DFT results

- intermetallic HfPt8(1 0 0) surface (space group I4/mmm), 4.2 Å thin film: GGA-PBEsol density of electronic states g(E) within roughly 0.2 eV on either side of the Fermi level 1.972 states/eV per atom
- Mg2Nb2O7 (magnesium niobium oxide) (space group C2/m), (0 1 0) surface, 4.4 Å thin film: HSE average nearest-neighbor distance ⟨dNN⟩ 1.875 Å, z_max − z_min of the slab's atomic positions 2.982 Å, minimum distance between any two atoms 1.811 Å
- In2CaTe2S2 (space group C2): GGA-PBEsol (remark: doubtful: the cell and its end members may not have kept one structure) ΔE_mix vs. I422 CaIn2Te4 and I422 CaIn2S4 38.04 meV atom⁻¹
- intermetallic RbMgBi (space group P4/nmm): HSE a 4.970 Å, length of lattice vector c 8.764 Å, mass density 4.890 g cm⁻³, average nearest-neighbor distance ⟨dNN⟩ 3.259 Å, mean Bi–neighbor distance (4 nearest neighbors) 3.004 Å
- KGeCl3 (space group P21/m), antimony at the germanium position (SbGe), 1 of 6 replaced: GGA-PBEsol substitution energy 1.30 eV
- intermetallic Rh5Sn3 (space group Cmmm), ruthenium at the rhodium position (RuRh) (next to 6 Rh and 6 Sn), 1 of 20 replaced: r²SCAN a 7.309 Å, lattice parameter b 8.435 Å, length of lattice vector c 4.143 Å, average distance from the dopant site to its 12 nearest neighbors 2.841 Å, change in average atomic volume -0.038 %
- Cs2NaMnH6 (space group P-3m1), (11-20) surface, 9.3 Å film: r²SCAN electron affinity 1.42 eV
- Sb2Se2Te (space group R3m), gallium at the antimony position (GaSb) (next to 6 Se), 1 of 14 replaced: OFR2 theoretical widest band gap in the vicinity of the Fermi level 0.434 eV, theoretical electronic gap between occupied and empty levels 0.434 eV
- SrRuRhSi2 (space group I-4m2), (100) surface, 4.2 Å film: PET-MAD-S 1.6 (machine-learned potential) surface energy per unit area 1.75 J m⁻²
- Y5Ge6 (yttrium germanide) (space group Cmmm), tin at the germanium position (SnGe) (9-fold site), 1 of 18 replaced: GGA-PBEsol substitution energy 0.47 eV
- intermetallic CoPt3Ni2(0 1 0) surface (space group Cmmm), 11.4 Å thin film: GGA-PBEsol density of electronic states g(E) within roughly 0.2 eV on either side of the Fermi level 1.306 states/eV per atom, spin polarization ratio near the Fermi energy -54.37 %, max. atomic spin moment ms 2.085 μ_B
- intermetallic Ti2PdNi2(1 0 0) surface (space group P4/mbm), 10.1 Å thin film: r²SCAN density of electronic states g(E) within roughly 0.2 eV on either side of the Fermi level 0.720 states/eV per atom
- intermetallic ScAg8(1 1 0) surface (space group I4/mmm), 18.3 Å thin film: DFT-LDA (remark: doubtful: it includes the strain energy of another functional's geometry) surface energy per unit area 1.22 J m⁻²
- intermetallic Sc4Ru3Rh (space group Fmmm): PBEsol+DMFT maximum dynamically screened moment of a d shell in the paramagnetic state 0.047 μ_B, maximum instantaneous local moment of a d shell 1.417 μ_B, quasi-particle mass in units of the bare band mass 1.076
- ordered Mg0.25Cd0.75Te (space group Cm): SOGGA (remark: doubtful: it includes the strain energy of another functional's geometry) enthalpy of formation -0.42 eV/atom
- intermetallic V2WRh (space group P4/mmm): HSE theoretical energy gap 0.00 eV